Computed values

[r²SCAN+rVV10] Cs3MgBr4Cl (I4/mcm): net magnetic moment μ = 0.00 μ_B/atom
[PBE] NbRh (P4/mmm): crystallographic density Dx = 10.24 g/cm³, formation energy with respect to competing phases = -15 meV atom⁻¹, cohesion energy = 6.78 eV/atom, density of states at the Fermi energy = 0.85 per eV per atom
[r²SCAN+rVV10] Cl6MnNi2 (P-31m, trigonal): atomic volume = 20.6 Å³/atom
[HSE06] CdI2-type hafnium disulphide: calculated minimum direct band gap = 2.81 eV
[PET-MAD, by classical dynamics at 300 K] C2TiV (R-3m, rhombohedral), temperature: 3200: linear thermal expansivity at 300 K by molecular dynamics using a universal machine-learned force field = 10.8 ×10⁻⁶ K⁻¹
[HSE06] CsCuO (Cmcm, orthorhombic): calculated minimum direct band gap = 2.45 eV, crystallographic density Dx = 4.35 g/cm³, formation energy with respect to competing phases = -59 meV atom⁻¹
[r²SCAN+rVV10] Au2Cs4O (Pmma, orthorhombic): crystallographic density Dx = 5.94 g/cm³, formation energy with respect to competing phases = 95 meV atom⁻¹, cohesion energy = 2.56 eV/atom
[r²SCAN+rVV10] Cs6Fe2O5 (Cm, monoclinic): crystallographic density Dx = 5.06 g/cm³, formation energy with respect to competing phases = -6 meV atom⁻¹, cohesion energy = 3.69 eV/atom